DD-PBE0 on HSE06 geometries predicts that the Mg-Y pair (Mg_Al–Y_Al) in wurtzite aluminium nitride (charge +1, spin 1, about C1 symmetry, nucleus: N with 2 Al at 1.88 to 1.91 Å, 1 Mg at 2.10 Å and 1 Y at 2.19 Å, with the most spin) has an isotropic hyperfine parameter A_iso of ¹⁴N of 12.6 MHz, a ¹⁴N anisotropic hyperfine constant b (A∥ = a + 2b) of 16.4 MHz, a ¹⁴N nuclear quadrupole coupling constant of 4.92 MHz and a Voronoi atomic spin population ρ of 0.732 electrons.